DFT results

Crystal  Space group  Case  Theory  Volume [Å³ per atom]
BaSrSbI  R3m  -  rev-vdW-DF2  43.1
monoclinic yttrium tin bismuth sulfide Y₄SnBiS₂  P2/m, no. 10  -  DFT (PBEsol)  24.7
cubic strontium tin selenide Sr₃SnSe  Pm-3m, no. 221  -  PET-MAD-S 1.6 (machine-learned potential)  39.1
Pb4SnSe3Te2  I4mm  +2% biaxial strain in the (001) plane  GFN1-xTB (tight binding)  28.0